Calculated properties

We ran G0W0 from r2SCAN, before the exciton on LiSrP in P6_3/mmc and found that its calculated fundamental gap from G0W0 without electron–hole interaction is 2.54 eV. We ran DFT-r2SCAN on YNiSi3 in Cmcm and found that its volumetric mass density is 4.74 g/cm³, its decomposition energy ΔEd (compound minus competing phases) is 8 meV/atom, its cohesion energy is 5.26 eV per atom and its DOS at the Fermi level is 0.23 per eV per atom. We ran r2SCAN+rVV10 on HfOCl in Pmmn and found that its volume is 18 Å³/atom. We ran r2SCAN+rVV10 on RbSrCaCl5 in Fmmm and found that its volume is 27 Å³/atom. We ran DFT-r2SCAN on FeIrS4 in P2_1/c (remark: the magnetic order is undecided) and found that its maximum atomic magnetic moment μ_max is 0.35 μB, its magnetisation μ0M is 0.06 T, its Fermi-level spin polarization magnitude is 55 % and its FM stabilisation energy against the most favourable competing order is 3 meV per magnetic atom. We ran DFT-r2SCAN on Sr11Re4O24 in I4_1/a (remark: the magnetic order is undecided) and found that its net spin moment is 0.1 Bohr magnetons per atom. We ran DFT-PBE on potassium hexaboride in Pm-3m and found that its B0 is 133 GPa. We ran DFT-r2SCAN on NaCrOF2 in C2/c and found that its volumetric mass density is 3.93 g/cm³, its decomposition energy ΔEd (compound minus competing phases) is 212 meV/atom and its cohesion energy is 4.50 eV per atom.